At the PBEsol level, La2SeSO2 (space group Cmc21) shows a ΔH<sub>mix</sub> relative to LaSO (Cmce) and LaSeO (Cmce) of 3.501 meV per atom.
According to PBEsol, La<sub>4</sub>SeS<sub>3</sub>O<sub>4</sub> (space group Cm, #8) has a ΔH<sub>mix</sub> relative to LaSO (Cmce) and LaSeO (Cmce) of 3.848 meV per atom.